Computed values

At the r2SCAN molecular dynamics level, the recoil ejection of AlF from the surface of AlN(0001) carrying 3 F per 4 outermost Al (13.59 eV of recoil energy imparted along the outward normal to the entire AlF moiety, attached via 3 Al–N bonds with its Al lying 1.67 Å beneath the topmost atom, 1.00 nm² simulation cell, 0 K, single run) shows a local moment μ(AlF) (within atomic spheres, t = 99.92 fs) of 0.00 Bohr magnetons and a local moment μ(AlF) (within atomic spheres, t = 122.37 fs) of 0.01 Bohr magnetons.